Ba1 In2 Pt1 Rh1 [P4/nmm, #129] / DFT-PBEsol / computed electronic band gap: 0.0 eV
Sr2Ca6Ir [Fm-3m], (111) surface, 19.5 Å film / DFT-PBEsol (remark: doubtful) / N(E) within ~0.2 eV of E_F: 0.785 states/eV per atom